## Sr2ZnTe2F2 [P-4m2]
LDA results
remark: without LO-TO splitting
highest-frequency Γ mode without LO–TO splitting: 291 1/cm

## ScZrRuPt [F-43m], +2% biaxial strain in the (001) plane, other dimensions held
HSE06 results
remark: without LO-TO splitting
highest-frequency Γ mode without LO–TO splitting: 244 1/cm

## Ag2TiSeTe2 [Cmc2_1]
r2SCAN results
remark: without LO-TO splitting
highest-frequency Γ mode without LO–TO splitting: 308 1/cm

## BeCdO2 [P-4m2]
PBEsol+D3(BJ)-ATM results
remark: without LO-TO splitting
highest-frequency Γ mode without LO–TO splitting: 710 1/cm

## Rb2ZnF6 [Fm-3m], on the lattice of Rb2HgF6
PET-MAD-S 1.6 (machine-learned potential) results
remark: without LO-TO splitting
highest-frequency Γ mode without LO–TO splitting: 490 1/cm

## Zr3S4Se2 [C2/m]
r2SCAN+D3(BJ) results
remark: without LO-TO splitting
highest-frequency Γ mode without LO–TO splitting: 321 1/cm

## HfSn3S3Se5 [P3m1], +0.5% uniaxial strain along [11-20]
rVV10 results
remark: without LO-TO splitting
highest-frequency Γ mode without LO–TO splitting: 296 1/cm

## B7N6Sb [R3m]
r2SCAN results
remark: without LO-TO splitting
highest-frequency Γ mode without LO–TO splitting: 1252 1/cm

## Mg2PdAl [P63/mmc]
EAM (force field) results
remark: without LO-TO splitting
highest-frequency Γ mode without LO–TO splitting: 304 1/cm

## HfZrZnIn [P4mm], on the lattice of HfTiZnIn
HSE03 results
remark: without LO-TO splitting
highest-frequency Γ mode without LO–TO splitting: 217 1/cm

## ZrIr2Zn [P4/mmm], +1.5% biaxial strain in the (110) plane, other dimensions held
PET-OMat-S (machine-learned potential) results
remark: without LO-TO splitting
highest-frequency Γ mode without LO–TO splitting: 198 1/cm

## SbNS2F6 [C2/m], at 1 GPa
r2SCAN+D3(BJ) results
remark: without LO-TO splitting
highest-frequency Γ mode without LO–TO splitting: 1560 1/cm